First-principles data

formula & symmetry & case & method & length of lattice vector c [Å] & calculated density [g cm⁻³] & mean nearest-neighbor separation [Å] & min. S–1NN distance [Å] & longest S bond length in the first coordination shell [Å] & average lateral strain [%] \\
\hline
tetragonal Ag$_{2}$WS$_{4}$ & I$\bar{4}$2m & +1% uniaxial strain along [100] & r²SCAN+rVV10 & 9.539 & 5.210 & 2.319 & 2.237 & 2.531 & -0.340 \\